Simulation summary

| crystal | symmetry | system | method | remark | result |
|---|---|---|---|---|---|
| trigonal ordered ZrTa0.5Nb0.5Te4 | P-3m1 | neutral Nb-on-Zr antisite (Nb_Zr), 36-atom cell | BEEF-vdW | - | N(E) within ~0.4 eV of EF 0.555 states/eV per atom |
| monoclinic pentavanadium octasulfide | C2/m | - | PBEsol+DMFT | - | maximum dynamically screened moment of a d shell in the paramagnetic state 2.100 Bohr magnetons; maximum instantaneous local moment of a d shell 2.486 Bohr magnetons |
| Y2FePt3Ge4 | P-4m2 | Ir substituting for Pt (4-fold site), 1 in 12 | r2SCAN-L | doubtful: it includes the strain energy of another functional's geometry | substitutional energy 0.09 eV |
| trigonal HgZn2S2Se | P3m1 | substitutional Au impurity at the Hg site (Au_Hg), 1 in 4 | TASK | doubtful: the moment doesn't fit the electron count, so bands are partly filled on this k-mesh | cell spin magnetic moment 0.776 Bohr magnetons; maximum site-projected spin moment 0.194 Bohr magnetons |
| In2Se5 | P1 | S substituting for Se (site 4 of 5), 1 in 20 | DFT (r2SCAN) | doubtful: it includes the strain energy of another functional's geometry | substitutional energy 0.02 eV |
| tetragonal PdNi4 | I4/mmm | - | DFT (r2SCAN) | - | transverse elastic wave velocity in the polycrystal 3.025 km/s; elastic Debye temperature θD 446.2 K |
| tetragonal IrPt4Pd3 | I4/mmm | (100) face, 3.9 Å film | DFT (LDA) | doubtful | N(E) within ~0.2 eV of EF 1.747 states/eV per atom |
| tetragonal Nb3Si2 | P4/mbm | - | r2SCAN+D3(BJ)-ATM | - | N(E) within ~0.4 eV of EF 0.540 states/eV per atom |
| triclinic Ga8PGeAs5Sb | P1 | far pair | r2SCAN+SOC | - | calculated energy gap between occupied and unoccupied states 0.000 eV |
| Sr2OsH6 | Fm-3m | neutral Os vacancy, 72-atom cell | DFT (r2SCAN) | - | average outward displacement of the defect's nearest neighbors 0.333 Å; maximum host-atom displacement 0.333 Å |
| orthorhombic TaVGa | Imma | - | r2SCAN+SOC | - | N(E) within ~0.4 eV of EF 0.694 states/eV per atom |
| orthorhombic Na2PtS2 | Cmc21 | substitutional Te impurity at the S site (Te_S) (7-fold site), 1 in 12 | hybrid DFT (HSE06) | doubtful: it includes the strain energy of another functional's geometry | substitutional energy 0.72 eV |
| chalcopyrite CuBSe2 | - | substitutional Hf impurity at the Cu site (Hf_Cu), 1 in 8 | hybrid DFT (HSE06) | doubtful: it includes the strain energy of another functional's geometry | substitutional energy 3.15 eV |
| tetragonal ordered InP0.25As0.5Sb0.25 | I-42m | - | DFT (PBEsol) | - | elastic constant C44 34.49 GPa; Poisson's ratio (Hill) 0.295; estimated Vickers hardness (empirical correlation) 3.899 GPa; polycrystalline longitudinal sound velocity 4.029 km/s; transverse elastic wave velocity in the polycrystal 2.173 km/s; elastic Debye temperature θD 235.3 K |
| orthorhombic RbSrCl3 | Pnma | (001) face, 3.8 Å film | DFT (r2SCAN) | - | valence band maximum below the vacuum level 6.48 eV |
| orthorhombic CaCu2O3 | Pmmn | substitutional Cl impurity at the O site (Cl_O) (4-fold site), 1 in 24 | DFT (PBEsol) | - | N(E) within ~0.4 eV of EF 0.269 states/eV per atom |